SrIr2BeB in Fdd2, #43 by DFT-r2SCAN → calculated band gap 0.00 eV